With ωB97M-V//ωB97X-D3(BJ), we obtain for the gas-phase dissociation Zr(tBu)Cl3⁺ → ZrCl3 + tBu⁺ (remark: not checked against measurements) an energy of dissociation at 0 K of 1.09 eV.
Calculations on the dissociation of Ta(NH$_2$)$_3$⁺ into Ta(NH$_2$)$_2$⁺ and NH$_2$ in the gas phase with ωB97M-V//ωB97X-D3(BJ) (remark: not checked against measurements; a ground state's spin is unsure) yield an energy of dissociation at 0 K of 5.12 eV.
Calculations on the gas-phase dissociation iPr-amd⁻ → CH3CHNC(CH3)NCH(CH3)2 + CH3⁻ (parent molecule: the neutral radical of the N,N'-diisopropylacetamidinato ligand) with ωB97M-V//ωB97X-D3(BJ) (remark: not checked against measurements) yield an energy of dissociation at 0 K of 2.91 eV.
With ωB97M-V//ωB97X-D3(BJ), we obtain for the gas-phase dissociation SiCl2(OMe)⁺ → SiCl2 + OCH3⁺ (rearranged) (remark: not checked against measurements) an energy of dissociation at 0 K of 2.87 eV.
With ωB97M-V//ωB97X-D3(BJ), we obtain for SiH$_3$⁺ formation by elimination of neutral SiCl$_3$ from gas-phase Si(SiH$_3$)Cl$_3$⁺ (remark: not checked against measurements) an energy of dissociation at 0 K of 1.59 eV.
Calculations on removal of one neutral fluorine atom from gaseous CdF$_2$⁻ to leave CdF⁻ with ωB97M-V//ωB97X-D3(BJ) (remark: not checked against measurements) yield an energy of dissociation at 0 K of 3.70 eV.
Calculations on the gas-phase dissociation SnMeI⁻ → SnMe + I⁻ with ωB97M-V//ωB97X-D3(BJ) (remark: not checked against measurements) yield an energy of dissociation at 0 K of 1.17 eV.
Calculations on the gas-phase dissociation Me2NNH2⁺ → CH3NNH2⁺ + CH3 (parent molecule: 1,1-dimethylhydrazine) with ωB97M-V//ωB97X-D3(BJ) (remark: not checked against measurements) yield an energy of dissociation at 0 K of 2.49 eV.